DFT results

Within r2SCAN+rVV10, Ba-doped tetragonal (P42/nmc) HfO<sub>2</sub> with Ba on 3.12% of cation sites and compensating vacancies on 1.56% of O sites (polar-phase (111) in-plane lattice, ε<sub>∥</sub> = +1%, this phase in its lowest-energy epitaxial orientation, single quasirandom Hf<sub>31</sub>BaO<sub>63</sub> supercell) (remark: the tetragonal cell is distorted, and is tetragonal only on average) is found to have an effective coordination number of barium of 8.5, an average bond distance of Ba to its bonded neighbors of 2.638 angstrom, an effective coordination number of hafnium of 6.7, an average bond distance of Hf to its bonded neighbors of 2.142 angstrom, an effective coordination number of oxygen of 3.4 and an average bond distance of O to its bonded neighbors of 2.146 angstrom.